Simulation summary

anatase (titanium dioxide), interstitial B atom, in the lowest form on its migration path by r2SCAN meta-GGA (remark: not checked against measurements) → lowest eigenvalue of the elastic dipole tensor in charge state +3, with the Fermi level at the VBM (positive for lattice expansion) 9.1 eV, median eigenvalue of Pij for q = +3 and EF = Ev (positive = lattice expansion) 10.9 eV, elastic dipole tensor, max. principal value (q = +3, EF at VBM, > 0 for expansion) 11.3 eV
isolated Hf⁰–Pb⁰ atom pair, lowest electronic state found, classical scattering by the repulsive part of the potential, by centre-of-mass energy by scalar-relativistic MP2 (remark: not checked against measurements) → elastic momentum-transfer cross section Qm at 100 eV 5.93 Å², elastic momentum-transfer cross section Qm at 300 eV 3.85 Å²
amorphous InGaO_x (In/Ga = 1/1), Ga atom (bonded to 5 O; 3.91 Å from the defect) at an O vacancy holding one H (charge +1; as H on metal; the missing O was bonded to 3 In; nearest metals In at 2.0 Å, In at 2.2 Å, In at 2.5 Å, Ga at 3.4 Å and In at 3.4 Å) by HSE06 on r²SCAN geometries (remark: such values missed their lab check; a learned potential made the glass) → ⁷¹Ga quadrupolar coupling constant C_Q 22.0 MHz
AlMo3 (space group Pm-3n, no. 223), interstitial O atom by RPBE + defect scattering theory (remark: not checked against measurements) → specific residual resistivity (dilute limit) 23.8 μΩ cm per at.%
Heusler InMgNi2, (001) top surface, current along [110], single crystal with fully diffuse surfaces by r²SCAN + a Boltzmann size-effect model (remark: not checked against measurements; its bulk resistivity comes from a calculation that missed its lab check) → film resistivity ρ at t = 5 nm, T = 295 K 15.6 micro-ohm cm, film resistivity ρ at t = 10 nm, T = 295 K 11.5 micro-ohm cm, film resistivity ρ at t = 20 nm, T = 295 K 9.02 micro-ohm cm
β-Si3N4 (space group P63/m), interstitial C, net spin 2 μB at charge 0 and 1 μB at charge -1 by r2SCAN meta-GGA (remark: other motions may carry the capture; the carrier changes its orbital on the way; such barriers missed their lab check, and real ones can be far lower) → nonradiative electron capture barrier in the Marcus approximation, charge state 0 before capture 0.61 eV
the gas-phase ion-pair formation e⁻ + NClBr2 → NBr2⁺ + Cl⁻ + e⁻ by B2GP-PLYP-D3(BJ)//ωB97X-D3(BJ) (remark: not checked against measurements) → thermochemical threshold at 0 K 7.52 eV
zinc-blende-type AlN alloyed with Zn and Hf at cation fractions of 12.5% and 12.5%, respectively, stress-free, one quasi-random Al36Zn6Hf6N48 cell by HSE06 on r²SCAN+rVV10 geometries (remark: this method missed its lab check) → calculated bandgap energy (counting any defect levels) 3.13 eV